With r2SCAN, we obtain for Be12Pd (space group I4/mmm, No. 139) a number of electrons per f.u. not assigned to any atom of 13.22.